Computed values

GGA-PBEsol run on Mg2Co6C in Fm-3m finished: largest atomic magnetic moment = 0.96 Bohr magnetons, saturation magnetic polarisation Js = 0.69 T, absolute DOS spin polarization at EF = 89 %, ferromagnetic stabilization energy relative to the lowest competing magnetic order = 17 meV per magnetic atom
r²SCAN run on ScVN2 in I4_1/amd finished: largest atomic magnetic moment = 1.28 Bohr magnetons, saturation magnetic polarisation Js = 0.00 T, absolute DOS spin polarization at EF = 0.00 %, ferromagnetic stabilization energy relative to the lowest competing magnetic order = -141 meV per magnetic atom
r²SCAN run on InRhVO6 in Pmmn finished: largest atomic magnetic moment = 0.42 Bohr magnetons, saturation magnetic polarisation Js = 0.00 T, absolute DOS spin polarization at EF = 0.00 %, ferromagnetic stabilization energy relative to the lowest competing magnetic order = -20 meV per magnetic atom
r²SCAN run on FePdPt in I4mm finished: largest atomic magnetic moment = 3.35 Bohr magnetons, saturation magnetic polarisation Js = 1.06 T, absolute DOS spin polarization at EF = 49 %, ferromagnetic stabilization energy relative to the lowest competing magnetic order = 26 meV per magnetic atom